[r2SCAN+rVV10] wurtzite-type Al0.67Sc0.33N(0001) layer contacted on both sides by grounded TiN(001) electrodes, single-domain film of 8 cation layers, zigzag-chain ordering of the minority cation, abrupt interfaces, rocksalt TiN coherently strained to the film (remark: this method missed its lab check; the electrode is strained by up to 5.6%; a band edge is near the Fermi level in r2SCAN+rVV10, so carriers may spill into the film; includes any change in the interface's bonding): change in electron Schottky barrier height on polarization reversal (P away from minus toward the electrode) = 1.04 eV, n-type SBH difference between polarization states (away from minus toward the electrode, scaled to large film thickness) = 1.16 eV, effective screening length λ = 0.048 Å
[RPBE on r2SCAN+rVV10 geometries] ferroelectric Pca2_1 ZrO2(001) film sandwiched between Ag(111) electrodes under short-circuit conditions, single-domain slab with 8 cation planes, fcc silver strained to fit it, atomically abrupt interfaces, polarization measured from the cubic fluorite structure (remark: the same calculation in r2SCAN+rVV10 missed its lab check; the electrode is strained by up to 5.3%; includes any change in the interface's bonding): change in electron Schottky barrier height on polarization reversal (P away from minus toward the electrode) = 0.14 eV
[PBEsol with a finer k-mesh on r2SCAN+rVV10 geometries] a shorted capacitor of polar (Pca21) Hf0.5Zr0.5O2 (111) between Co(0001) electrodes, 6 cation planes thick, ordered alloy, hcp Co strained to fit the film, abrupt single-domain model, polarization counted from cubic fluorite (remark: the same calculation in r2SCAN+rVV10 missed its lab check; includes any change in the interface's bonding): change in electron Schottky barrier height on polarization reversal (P away from minus toward the electrode) = 0.02 eV
[TASK on r2SCAN+rVV10 geometries] shorted PbTiO3-based FeCAP (P4mm phase, (001) orientation) with Pd(001) electrodes, 17 cation planes thick, ending in TiO2, fcc Pd strained to fit the film, abrupt single-domain model (remark: the same calculation in r2SCAN+rVV10 missed its lab check; carriers spilled into the film in r2SCAN+rVV10, so barriers and fields reflect a pinned band edge, not the interface; includes any change in the interface's bonding): change in electron Schottky barrier height on polarization reversal (P away from minus toward the electrode) = 1.26 eV
[PBEsol on r2SCAN+rVV10 geometries] a shorted capacitor of polar (Pca21) ZrO2 (001) between Pt(111) electrodes, 8 cation planes thick, fcc Pt strained to fit the film, abrupt single-domain model, polarization counted from cubic fluorite (remark: the same calculation in r2SCAN+rVV10 missed its lab check; the electrode is strained by up to 5.3%; an electrode reconstructed; includes any change in the interface's bonding): change in electron Schottky barrier height on polarization reversal (P away from minus toward the electrode) = -0.09 eV
[r2SCAN+rVV10] (0001)-oriented WZ AlN between two shorted SrNbO3(001) electrodes terminated by SrO planes, 8-cation-layer film, SrNbO3 (cubic perovskite) strained to the film lattice, abrupt monodomain model (remark: this method missed its lab check; the electrode is strained by up to 5.7%; an electrode reconstructed; sensitive to spin; includes any change in the interface's bonding): change in electron Schottky barrier height on polarization reversal (P away from minus toward the electrode) = 3.15 eV, n-type SBH difference between polarization states (away from minus toward the electrode, scaled to large film thickness) = 3.63 eV, effective screening length λ = 0.119 Å
[TASK on r2SCAN+rVV10 geometries] a shorted capacitor of tetragonal (P4mm) PbTiO3 (001) between TiN(001) electrodes, 16 cation planes thick, ending in TiO2 below and PbO above, rock-salt TiN strained to fit the film, abrupt single-domain model, at the bottom electrode (remark: the same calculation in r2SCAN+rVV10 missed its lab check; the electrode is strained by up to 8.1%; sensitive to the k-mesh; carriers spilled into the film in r2SCAN+rVV10, so barriers and fields reflect a pinned band edge, not the interface; includes any change in the interface's bonding): change in electron Schottky barrier height on polarization reversal (P away from minus toward the electrode) = 0.23 eV
[LDA on r2SCAN+rVV10 geometries] a shorted capacitor of wurtzite Al0.67Sc0.33N (0001) between Nb(110) electrodes, 8 cation planes thick, ordered alloy with zigzag chains of the rarer cation, bcc Nb strained to fit the film, abrupt single-domain model (remark: the same calculation in r2SCAN+rVV10 missed its lab check; the electrode is strained by up to 5.1%; includes any change in the interface's bonding): change in electron Schottky barrier height on polarization reversal (P away from minus toward the electrode) = -0.06 eV
[PBEsol on r2SCAN+rVV10 geometries] shorted Hf0.5Zr0.5O2-based FeCAP (Pca21 phase, (111) orientation) with Cr(111) electrodes, 6 cation layers, ordered cation arrangement, mismatch taken up by straining the bcc Cr, abrupt interfaces, no domain walls, P = 0 taken at cubic fluorite (remark: the same calculation in r2SCAN+rVV10 missed its lab check; the electrode is strained by up to 6.0%; sensitive to spin; includes any change in the interface's bonding): change in electron Schottky barrier height on polarization reversal (P away from minus toward the electrode) = -0.36 eV
[r2SCAN+rVV10] ZrB2(0001)/w-GaN(0001)/ZrB2(0001) junction in short circuit with B termination of both electrodes, monodomain ferroelectric 8 cation layers thick, AlB2-type ZrB2 constrained to its in-plane lattice, abrupt interfaces (remark: this method missed its lab check; sensitive to the k-mesh; a band edge is near the Fermi level in r2SCAN+rVV10, so carriers may spill into the film; includes any change in the interface's bonding): change in electron Schottky barrier height on polarization reversal (P away from minus toward the electrode) = -1.33 eV, n-type SBH difference between polarization states (away from minus toward the electrode, scaled to large film thickness) = -1.26 eV, effective screening length λ = -0.042 Å
[RPBE on r2SCAN+rVV10 geometries] capacitor at V = 0 (film: wurtzite GaN (0001), both electrodes: NiSi2 (111) with Si termination), 8 cation layers thick, fluorite-structure NiSi2 strained to match the film, single domain with abrupt interfaces (remark: the same calculation in r2SCAN+rVV10 missed its lab check; carriers spilled into the film in r2SCAN+rVV10, so barriers and fields reflect a pinned band edge, not the interface; includes any change in the interface's bonding): change in electron Schottky barrier height on polarization reversal (P away from minus toward the electrode) = -1.02 eV
[LDA on r2SCAN+rVV10 geometries] wurtzite AlN(0001) capacitor with short-circuited W(110) electrodes, thickness 6 cation planes, bcc-W strained in plane to the ferroelectric, atomically sharp interfaces, monodomain (remark: the same calculation in r2SCAN+rVV10 missed its lab check; the film is so thin that its interfaces distort its middle; includes any change in the interface's bonding): change in electron Schottky barrier height on polarization reversal (P away from minus toward the electrode) = -0.82 eV
[spin-polarized r2SCAN+rVV10 on geometries relaxed without spin] capacitor at V = 0 (film: wurtzite AlN (0001), both electrodes: TiC (111) with C termination), 8-cation-layer monodomain film, abrupt interfaces, NaCl-type TiC strained to match (remark: the same calculation in r2SCAN+rVV10 missed its lab check; includes any change in the interface's bonding): change in electron Schottky barrier height on polarization reversal (P away from minus toward the electrode) = -2.66 eV
[PBEsol on r2SCAN+rVV10 geometries] ferroelectric Pca2_1 ZrO2(001) film sandwiched between Ir(111) electrodes under short-circuit conditions, single-domain slab with 8 cation planes, fcc iridium strained to fit it, atomically abrupt interfaces, polarization measured from the cubic fluorite structure (remark: the same calculation in r2SCAN+rVV10 missed its lab check; the electrode is strained by up to 6.2%; includes any change in the interface's bonding): change in electron Schottky barrier height on polarization reversal (P away from minus toward the electrode) = 0.27 eV
[LDA on r2SCAN+rVV10 geometries] a shorted capacitor of wurtzite AlN (0001) between Ti-ended TiB2(0001) electrodes, 8 cation planes thick, AlB2-type TiB2 strained to fit the film, abrupt single-domain model (remark: the same calculation in r2SCAN+rVV10 missed its lab check; includes any change in the interface's bonding): change in electron Schottky barrier height on polarization reversal (P away from minus toward the electrode) = -1.84 eV
[PBEsol with a finer k-mesh on r2SCAN+rVV10 geometries] a shorted capacitor of wurtzite Al0.75Sc0.25N (0001) between Zr-ended ZrN(111) electrodes, 8 cation planes thick, ordered alloy with zigzag chains of the rarer cation, rock-salt ZrN strained to fit the film, abrupt single-domain model (remark: the same calculation in r2SCAN+rVV10 missed its lab check; a band edge is near the Fermi level in r2SCAN+rVV10, so carriers may spill into the film; includes any change in the interface's bonding): change in electron Schottky barrier height on polarization reversal (P away from minus toward the electrode) = -1.07 eV